First-principles data

* gaseous InMe2(SiMe3), name: dimethyl(trimethylsilyl)indium: binary-encounter-Bethe (BEB) theory on Hartree-Fock orbitals with an ωB97M-V threshold (remark: this method missed its lab check) maximum total EI cross section 22.5 Å²
* decomposition of *CHOH to *CH and *OH on CH₃C-modified Ir(111) (CH₃C coverage 5.8 nm⁻²), slab cell with a surface area of 1.03 nm²: harmonic transition-state theory on rev-vdW-DF2 (remark: this method missed its lab check on clean surfaces' barriers) log10 k_fwd (s⁻¹) at 200 °C 6.8, log10 k_fwd (s⁻¹) at 300 °C 7.9, log10 k_fwd (s⁻¹) at 400 °C 8.7, log10(k_rev/s⁻¹) at 300 °C, per site at unit coverages 5.4
* cubic Y₂O₃ (#206), Ca replacing Y (CaY), Y site surrounded by 6 O atoms averaging 2.28 Å away, m_tot(q = 0) = 1 μB, m_tot(q = -1) = 0 μB: HISS (remark: the same atoms are lower as another defect; such values missed their lab check) photon energy of vertical emission on electron capture at charge 0, if radiative 3.81 eV
* H loss from CH₃CHCHC* to give CH₂CHCHC* and H* on the Si-terminated (210) facet of HfSi (axis convention b < c < a): harmonic transition-state theory on optB88-vdW//rev-vdW-DF2 (remark: the same calculation in rev-vdW-DF2 missed its lab check on barriers) log10 k_fwd (s⁻¹) at 200 °C 3.8, log10 k_fwd (s⁻¹) at 300 °C 5.3, log10 k_fwd (s⁻¹) at 400 °C 6.3, log10(k_rev/s⁻¹) at 300 °C, per site at unit coverages 7.7